First-principles data

compound; symmetry; case; method; computed smallest direct gap [eV]; total energy per atom referenced to zero strain [meV/atom]; ⟨σ_∥⟩ (tension positive) [GPa]
LiLuNiSn; F-43m; +1% biaxial strain in the (001) plane; HSE06 hybrid DFT; 1.038; 1.808; 1.711